DFT results

A hafnium–phosphorus defect pair (Hf_Si–P_Si) in alpha-quartz SiO2 (P3221, #154) (charge 0, spin 1/2, about C1 symmetry, nucleus: O with 1 P at 1.60 Å and 1 Si at 1.64 Å, 1.6 Å from the atom with the most spin) was studied in r²SCAN on HSE06 geometries (remark: this charge is never the stable one; in a test radical the isotropic part was over 25% off the all-electron value), where its isotropic ¹⁷O HFCC equals -46.7 MHz and its anisotropic ¹⁷O hyperfine coupling constant b (A∥ = a + 2b) equals -5.51 MHz.

Within PBEsol on HSE06 geometries, Nb on Hf's site next to S on O's site in monoclinic HfO2 (P21/c) (charge -1, spin 1, on the O site with 3 Hf at a mean 2.08 Å, about C1 symmetry, nucleus: Nb with 6 O at 2.16 to 2.25 Å and 1 S at 2.34 Å, part of the defect and with the most spin) (remark: transition-metal guests' couplings missed their lab check; the orbital term is left out, and may be large) is found to have an axial part (A∥ − A_iso)/2 of the niobium-93 hyperfine tensor of 23.5 MHz.

The band of the C-H stretch of CH bonded to two C and Ru (4 modes per cell) at the reacting site after the step O-H* + Ru(EtCp)2 → O-Ru(EtCp)* + EtCpH on hydroxyl-covered (0001) face of alpha-Al2O3 with 15.3 bridged OH groups/nm² (slab model with a cell area of 1.4 nm²) was studied in PBEsol (remark: not checked against measurements; the product may have lower forms; rough, from few k-points), where its in-plane infrared intensity Ix + Iy per cell equals 61 km/mol.